When orthorhombic MgCaO2 [#59] is calculated with AFQMC on the volume (with the RPA's size correction), the auxiliary-field QMC bulk modulus B is 129.6 GPa, the equilibrium volume V0 from auxiliary-field QMC is 11.69 A^3/atom and the relative change in cell volume on going from DFT to auxiliary-field QMC is 0.9 %.
When the (111) face of orthorhombic Fe2ScSi2 [#57] is calculated with DFT (r2SCAN), the surface energy σ is 1.99 J m-2.
We ran DFT (r2SCAN) on Mg3HfCu8 [P3m1] and found that its net magnetization is 0.00 μ_B/atom.
When orthorhombic GaNi2Gd [#62] is calculated with DFT (r2SCAN) (remark: the magnetic order is undecided), the net magnetization is 1.80 μ_B/atom.